* Hf3Ti2Se10 (No. 164), neutral selenium vacancy defect (site 1 of 5), 45-atom supercell, referenced to the pure elements: MACE-MPA-0+D3(BJ) (machine-learned potential) E_form 3.2 eV
* Ca5Zn4Ge (P4/mmm): r2SCAN near-Fermi-level density of states (DOS, window half-width ≈ 0.2 eV) 0.598 states/eV per atom
* Rb2Cu2STe (No. 38), neutral rubidium vacancy defect (next to 4 Cu, 4 S and 1 Te), 36-atom supercell, referenced to the pure elements: PBEsol E_form 2.5 eV
* MgPb3Se2Te2 (No. 160): r2SCAN+rVV10 calculated maximum bandgap in the neighbourhood of the Fermi energy 0.759 eV, calculated gap between the highest occupied and lowest unoccupied levels 0.759 eV
* Ti3In (No. 139): MACE-MPA-0 (machine-learned potential) volume per atom 18 A^3/atom
* Ca3AuIn3Ge2 (No. 157): r2SCAN+rVV10 near-Fermi-level density of states (DOS, window half-width ≈ 0.4 eV) 0.193 states/eV per atom
* Fr5Br2I3 (No. 12), (110) surface, t_film = 20.3 Å: HSE06 mean nearest-neighbour (NN) spacing 3.708 Å, separation of the film's two opposite outermost atomic planes 19.65 Å, smallest interatomic separation 3.415 Å
* Au5Ag (No. 38), neutral interstitial boron, supercell size: 36 atoms: HSE06 near-Fermi-level density of states (DOS, window half-width ≈ 0.4 eV) 0.233 states/eV per atom
* Pt2Al3 (P-3m1), Nb substituting for Al (6-fold site), 1 in 18: PBEsol near-Fermi-level density of states (DOS, window half-width ≈ 0.4 eV) 0.272 states/eV per atom
* Sc3SbSe2 (No. 15), substitutional tellurium on the selenium site (site 1 of 2), 1 out of 12: r2SCAN-L substitutional energy 1.0 eV
* Ru3CuAl2 (No. 164), (10-10) surface, t_film = 14.5 Å: BEEF-vdW work function Φ 4.8 eV
* RbSO4F (P-1), Cl substituting for O (site 4 of 4), 1 in 16: optPBE-vdW (remark: doubtful: it includes the strain energy of another functional's geometry) substitutional energy 0.3 eV